Crystal  Space group  Theory  Remark  Density of states within about 0.4 eV of the Fermi level [states/eV per atom]
PbCdTe2  R-3m  LDA  doubtful  0.172